Task: estimate the r2SCAN+rVV10 result for the etch step (*Ge)SiCl3 → *GeCl + SiCl2(g) (SiCl2 leaving; once the site has reacted with 2 HCl) on (100) surface of Si0.5Ge0.5 in the 2×1 reconstruction with one Cl at each end of every dimer (Si center with initial d(Si–Cl) = 2.03, 2.03, 2.04 Å and d(Si–Ge) = 2.43 Å, breaking both the 2.03 and 2.43 Å bonds, cell area 1.22 nm²) (remark: this method missed its lab check on desorption; includes the strain of a crowded layer; may include the relief of strain in an etched pit; one random arrangement of the alloy).
Answer: reaction energy E_rxn with the separated products as the final state 1.90 eV and desorption energy of the gas-phase product 0.41 eV

Q: What does RPBE//rev-vdW-DF2 give for the reaction CH2CHCH2* → CH2CHCH* + H* on Si-terminated PtSi(011) (axes b < a < c) (remark: not checked against measurements)?
A: The ΔE of reaction with adsorbates at infinite separation is -0.53 eV.